Simulation summary

BEEF-vdW predicts that DyCuAs2 (100) [P4/nmm] (3.9-Å-thick slab) has a work function φ of 4.67 eV.
HISS+SOC predicts that Y2Sb (100) [P4/nmm] (6.6-Å-thick slab) has a work function φ of 3.10 eV.